RPBE run on Co2Pt7 (P63/mcm), (0001) surface, slab: large finished: RPBE adsorption energy of H = -0.05 eV, *CO adsorption energy ΔE from RPBE = -1.00 eV, H adsorption energy minus CO adsorption energy (RPBE) = 0.95 eV
RPBE run on (0001) Zr₉In₄C₆ surface (R3̄m), slab: large finished: RPBE adsorption energy of H = 0.39 eV, RPBE adsorption energy of O = 0.44 eV, difference in energy of adsorption (H minus O) at the GGA-RPBE level = -0.04 eV